compound; space group; system; theory; remark; γ_surf [J/m²]
BiOsSe; No. 14; (11-1) surface plane; r2SCAN; -; 1.01
LiB6C; No. 38; (011) surface plane; r2SCAN; may be polar; 2.87
TaGa2Al; I4/mmm; (112) surface; r2SCAN; -; 1.43
Pt11Ge6; No. 115; (116) surface plane; PBEsol; -; 1.18
Rh5Bi8; No. 2; (101) surface plane; r2SCAN; -; 0.67
HfZr2; No. 63; (201) surface plane; r2SCAN; -; 2.02
hexagonal Ni3Sn; -; (0001) surface plane, no spin; r2SCAN; -; 1.56
Ti5Si; No. 155; (21-31) surface plane; r2SCAN; -; 2.20
Ca8Ga12O25(O2); No. 160; (11-20) surface plane; r2SCAN; -; 1.32
Ru2FeSn; Fm-3m; (331) surface; r2SCAN; -; 2.23
Sr4Zr3Ti3O16; No. 5; (10-1) surface plane; r2SCAN; -; 1.42
Ba2NdSbO6; R-3; (11-20) surface; r2SCAN; -; 1.14
LiSbTe2; P-3m1; (01-11) surface; r2SCAN+rVV10; -; 0.39
SrNi2In3; No. 191; (11-20) surface plane, no spin; r2SCAN; -; 0.90
Mn5SiB2; No. 140; (102) surface plane; r2SCAN; -; 2.27
Ge30Sb7; No. 10; (001) surface plane; r2SCAN+rVV10; -; 0.61
Pt2Sb; Pnma; (100) surface; r2SCAN; -; 0.63
Pt8GaAs; P4/m; (102) surface; r2SCAN+rVV10; perhaps lowered by a distortion; 1.43
Pt2BP7F24; No. 160; (12-32) surface plane; r2SCAN+rVV10; -; 0.11
Cs2InGaF6; No. 146; (10-11) surface plane; r2SCAN+rVV10; perhaps lowered by a distortion; 0.35
SrCaBiTaO6; No. 146; (01-12) surface plane; r2SCAN; -; 0.99
K5(CN2)2Br; No. 139; (103) surface plane; r2SCAN+rVV10; may be polar; 0.52
Mo3NiPt2; No. 11; (31-1) surface plane, no spin; r2SCAN; -; 2.68
NaPd5; No. 191; (30-31) surface plane; r2SCAN; -; 1.25
CoZn3Ga; No. 166; (11-20) surface plane, no spin; r2SCAN; may be polar; 1.35
BaTcO3; No. 221; (100) surface plane; r2SCAN; -; 1.30
Ba15GdMgSc15O40; No. 1; (10-1) surface plane; r2SCAN; -; 1.04
defect chalcopyrite CdAl2S4; I-4; (100) surface; r2SCAN+rVV10; -; 0.80
Sc2FeRu2Al; No. 63; (111) surface plane; r2SCAN; -; 2.08
Ca5Pt3; I4/mcm; (211) surface; r2SCAN; perhaps lowered by a distortion; 0.74
KHf2N3; No. 139; (213) surface plane; PBEsol; -; 1.56
Ni5AlP; No. 123; (101) surface plane, no spin; LDA; -; 2.55